Computed values

Formula & System & Method & Remark & Largest void radius r$_{void}$ to the nearest atomic center at ε = 18% [Å] & Maximum lateral displacement between neighbouring atoms at 18% strain [Å] \\
\hline
the Σ3 (55-1)/(117)[1-10] asymmetric tilt grain boundary in fcc Cu & pulled along its normal at 0 K with the lateral lattice held, 53-site bicrystal 2.5 Å across at its narrowest with boundaries 13 Å apart, 450 eV cutoff, strain counted from the clean bicrystal's length & DFT-r2SCAN & not fully relaxed & 3.5 & 2.2 \\